DFT results

When amorphous Si64Mg36 oxynitride with 43% N is calculated with r2SCAN (remark: a learned potential made the glass), the static dielectric constant is 8.31. We ran r2SCAN on amorphous Nb52Ti48 oxide (remark: a learned potential made the glass) and found that its static dielectric constant is 27.9. We ran r2SCAN on a-(SiO2)0.574(BaO)0.245(Al2O3)0.064(MgO)0.117 (remark: a learned potential made the glass) and found that its static dielectric constant is 7.54. We ran r2SCAN on a-Si0.85B0.15O0.77N0.77 (remark: a learned potential made the glass) and found that its static dielectric constant is 6.10. When amorphous Si oxynitride with 18% N is calculated with r2SCAN (remark: a learned potential made the glass), the static dielectric constant is 4.60. When a-Sb40Te15S45 is calculated with r2SCAN (remark: a learned potential made the glass), the static dielectric constant is 33.4. When amorphous Ge39Si23Se38 is calculated with r2SCAN (remark: a learned potential made the glass), the static dielectric constant is 15.0. When amorphous La66Al34 oxide is calculated with r2SCAN (remark: a learned potential made the glass), the static dielectric constant is 21.0. We ran r2SCAN on a-(HfO2)0.895(Ta2O5)0.066(Al2O3)0.039 (remark: a learned potential made the glass) and found that its static dielectric constant is 18.5. When a-(SiO2)0.62(GeO2)0.17(ZrO2)0.12(TiO2)0.09 is calculated with r2SCAN (remark: a learned potential made the glass), the static dielectric constant is 5.35. When a-(SiO2)0.629(Al2O3)0.143(ZnO)0.229 is calculated with r2SCAN (remark: a learned potential made the glass), the static dielectric constant is 6.14. When a-Hf0.58Zr0.42O1.357N0.429 is calculated with r2SCAN (remark: a learned potential made the glass), the static dielectric constant is 25.4. When amorphous Zr42Hf35Si23 oxide is calculated with r2SCAN (remark: a learned potential made the glass), the static dielectric constant is 16.1. We ran r2SCAN on amorphous Zr93Si7 oxide (remark: a learned potential made the glass) and found that its static dielectric constant is 23.0. When amorphous Al57Si36Ca7 oxide is calculated with r2SCAN (remark: a learned potential made the glass), the static dielectric constant is 6.35. When a-(La2O3)0.37(TiO2)0.63 is calculated with r2SCAN (remark: a learned potential made the glass), the static dielectric constant is 24.0. When melt-quenched amorphous Si32.5Y3.2O53.4N10.9 is calculated with r2SCAN (remark: a learned potential made the glass), the static dielectric constant is 5.53. When a-Si0.95Al0.05O0.522N0.969 is calculated with r2SCAN (remark: a learned potential made the glass), the static dielectric constant is 7.07. We ran r2SCAN on a-(GeO2)0.73(SiO2)0.19(TeO2)0.08 (remark: a learned potential made the glass) and found that its static dielectric constant is 6.02. We ran r2SCAN on La/Ti-doped SiO₂ glass (12 cation % La and 5 cation % Ti) (remark: a learned potential made the glass) and found that its static dielectric constant is 6.19. We ran r2SCAN on amorphous Nb46La35Hf19 oxide (remark: a learned potential made the glass) and found that its static dielectric constant is 23.4. We ran r2SCAN on amorphous La54Y36Sr10 oxynitride with 20% N (remark: a learned potential made the glass) and found that its static dielectric constant is 23.4. When a-(HfO2)0.488(Al2O3)0.22(TiO2)0.293 is calculated with r2SCAN (remark: a learned potential made the glass), the static dielectric constant is 17.0. When a-(Ta2O5)0.624(Ga2O3)0.211(BaO)0.165 is calculated with r2SCAN (remark: a learned potential made the glass), the static dielectric constant is 15.0. We ran r2SCAN on a-(SnO2)0.71(ZrO2)0.15(ZnO)0.14 (remark: a learned potential made the glass) and found that its static dielectric constant is 14.9. We ran r2SCAN on amorphous Ge29Si24Te31Se16 (remark: a learned potential made the glass) and found that its static dielectric constant is 17.6. We ran r2SCAN on a-(Ta2O5)0.602(Al2O3)0.25(TiO2)0.148 (remark: a learned potential made the glass) and found that its static dielectric constant is 14.3. We ran r2SCAN on a-(HfO2)0.65(TiO2)0.35 (remark: a learned potential made the glass) and found that its static dielectric constant is 25.7. When amorphous Ga47In30Hf14Sn9 oxide is calculated with r2SCAN (remark: a learned potential made the glass), the static dielectric constant is 14.0. We ran r2SCAN on a-(SiO2)0.759(SrO)0.171(Y2O3)0.07 (remark: a learned potential made the glass) and found that its static dielectric constant is 6.91. We ran r2SCAN on a-(Al2O3)0.471(SiO2)0.353(HfO2)0.176 (remark: a learned potential made the glass) and found that its static dielectric constant is 8.68. We ran r2SCAN on a-Si0.63Sr0.37O0.732N0.599 (remark: a learned potential made the glass) and found that its static dielectric constant is 10.4.